DFT results

[r2SCAN+rVV10] triclinic Ag1 Au1 H2 O2 [P1, No. 1]: atomic volume = 12 Å³ per atom
[r2SCAN] tetragonal In1 O4 Ru1 [I4₁md, No. 109]: largest atomic magnetic moment = 1.39 μB, saturation magnetization = 0.00 T, FM stabilisation energy against the most favourable competing order = -114 meV per magnetic atom
[r2SCAN] NbMnC [P4/nmm]: atomic volume = 12 Å³ per atom
[r2SCAN] triclinic In1 S5 Ta1 Tl2 [P-1, No. 2]: ρ = 5.75 g/cc, signed distance to the hull of all other phases (positive above) = 24 meV/atom, E_coh = 4.08 eV/atom